DFT results

HSE06-D3(BJ)//r²SCAN+rVV10 gives the reaction [C8H17O3P]H* + Hf(NMe2)4 → [C8H17O3P]Hf(NMe2)3* + HNMe2 (Hf(NMe2)4 = tetrakis(dimethylamido)hafnium) at a full inhibitor layer of octylphosphonic acid (bound by OctPO3H2 + OH* → PC8H17O3* + H* + H2O; 5.0 per nm²) on amorphous HfO2 with 6.7 OH per nm² (1.19 nm² cell) (remark: not checked against measurements; from a constrained structure, not a true saddle; one patch of a glass that a learned potential made; the reference layer relaxed to a lower form) a TS energy relative to separated reactants of 6.87 eV and a barrier height measured from the adsorbed state of 7.47 eV.